Computed values

According to SCAN, In3Ga3PAs5 [P1] (remark: doubtful: it includes the strain energy of another functional's geometry) has an E_mix (ref. Ga6PAs5 and In6PAs5, both Cm) of 19.95 meV atom⁻¹.